First-principles data

TS of the protolysis GeH₄(g) + HBr(g) → GeH₃Br(g) + H₂(g), singlet path by ωB97X-D3(BJ) -> H-H distance (forming bond) 0.88 Å, H-H Mayer bond order (forming bond) 0.53
gas-phase silylation TS for SiH₂I₂ + SiHCl₃ → SiHI₂SiCl₃ + H₂, singlet path by ωB97X-D3(BJ) -> H-H distance (forming bond) 0.97 Å, H-H Mayer bond order (forming bond) 0.40
reactant adduct in the vapor-phase protolysis step SiH₂I₂ + HN(CH₃)₂ → SiHI₂N(CH₃)₂ + H₂, singlet by ωB97X-D3(BJ) -> H-H distance (bond that the reaction forms) 2.72 Å, H-H Mayer bond order (bond that the reaction forms) 0.00
gas-phase abstraction Rh(EtCp)(cod) + H → Rh(cyclo[C(CH2CH2)CHCHCHCH])(cod) + H2, cod: 1,5-cyclooctadiene by ωB97X-D3(BJ) -> H-H distance (new bond in the second product) 0.76 Å, H-H Mayer bond order (new bond in the second product) 1.00
oxidative addition reaction Ru(PF₃)₄ + H₂ → RuH₂(PF₃)₄ in the gas phase by ωB97X-D3(BJ) -> H-H distance (broken bond, in the product) 2.20 Å, H-H Mayer bond order (broken bond, in the product) 0.00, Ru-H distance (new bond in the product) 1.63 Å, Ru-H Mayer bond order (new bond in the product) 0.80, Hirshfeld charge on the Ru in the product -0.03 e
transition state of the gas-phase silylation WH2Cp2 + SiHCl3 → WH(SiCl3)Cp2 + H2, singlet path by ωB97X-D3(BJ) -> H-H distance (forming bond) 0.77 Å, H-H Mayer bond order (forming bond) 0.84
TS of the protolysis RhH(PF₃)₄(g) + HCl(g) → RhCl(PF₃)₄(g) + H₂(g), singlet path by ωB97X-D3(BJ) -> H-H distance (forming bond) 0.94 Å, H-H Mayer bond order (forming bond) 0.46